Computed values

compound, symmetry, case, theory, remark, result
CoGaMn₂, "F4̄3m, no. 216", +2.4% biaxial strain in the (001) plane, GGA-PBEsol, doubtful, "density of states within about 0.2 eV of the Fermi level 0.320 states/eV per atom; mean Fermi velocity 1.702 10⁵ m/s; spin polarisation near the Fermi level 71.79 %; largest spin moment on one atom 2.673 μB; energy relative to the unstrained cell 9.382 meV/atom; mean in-plane stress, positive in tension 5.522 GPa"
CoMn₃, "Pm3̄m, no. 221", on the lattice of Mn3Ir, GGA-PBEsol, -, density of states within about 0.2 eV of the Fermi level 1.561 states/eV per atom; mean Fermi velocity 2.633 10⁵ m/s; spin polarisation near the Fermi level 18.51 %; largest spin moment on one atom 0.338 μB
AgSn₄, "Ccce, no. 68", -, r²SCAN, doubtful, density of states within about 0.2 eV of the Fermi level 0.449 states/eV per atom
Co2Fe3, C2/m, +1.2% biaxial strain in the (001) plane, GGA-PBEsol, -, "density of states within about 0.2 eV of the Fermi level 0.804 states/eV per atom; spin polarisation near the Fermi level -55.33 %; largest spin moment on one atom 2.594 μB; energy relative to the unstrained cell 4.292 meV/atom; mean in-plane stress, positive in tension 5.136 GPa"
BaCuLiSi, "R3m, no. 160", on the lattice of BaPdCuSi, r2SCAN+SOC, -, density of states within about 0.2 eV of the Fermi level 0.365 states/eV per atom; mean Fermi velocity 4.828 10⁵ m/s
NiRu₃Y₂, "R3̄m, no. 166", on the lattice of Sc2Ru3Ni, vdW-DF3-opt1, -, density of states within about 0.2 eV of the Fermi level 0.628 states/eV per atom
Au₄BaInZn, "I4̄m2, no. 119", -, GGA-PBEsol, -, density of states within about 0.2 eV of the Fermi level 0.369 states/eV per atom; shear modulus (Hill average) 25.39 GPa; Young's modulus (Hill average) 69.52 GPa; elastic constant C11 129.8 GPa; elastic constant C12 81.63 GPa; elastic constant C13 56.41 GPa
Al₂B₄Hf₃, "R32, no. 155", -1.6% uniaxial strain along [1-100], HSE, -, "density of states within about 0.2 eV of the Fermi level 0.109 states/eV per atom; energy relative to the unstrained cell 3.102 meV/atom; uniaxial stress, positive in tension -5.116 GPa"
AgMg₂Y, "F4̄3m, no. 216", -, HSE, -, density of states within about 0.2 eV of the Fermi level 0.520 states/eV per atom; mean Fermi velocity 5.135 10⁵ m/s; shear modulus (Hill average) 25.14 GPa; Young's modulus (Hill average) 64.85 GPa; elastic constant C11 69.91 GPa; elastic constant C12 42.24 GPa
F₆MnTl, "R3̄, no. 148", on the lattice of TlCoF6, r²SCAN, "doubtful: the run may have ended in a false, metastable or unconverged electronic or spin state", density of states within about 0.2 eV of the Fermi level 0.084 states/eV per atom; spin polarisation near the Fermi level -13.02 %; largest spin moment on one atom 2.476 μB
LuAl, Pm-3m, -1.6% uniaxial strain along [001], r2SCAN+SOC, -, "density of states within about 0.2 eV of the Fermi level 0.365 states/eV per atom; mean Fermi velocity 6.848 10⁵ m/s; energy relative to the unstrained cell 0.643 meV/atom; uniaxial stress, positive in tension -0.607 GPa"
W2Mo, Cmmm, -, HSE, -, density of states within about 0.2 eV of the Fermi level 0.380 states/eV per atom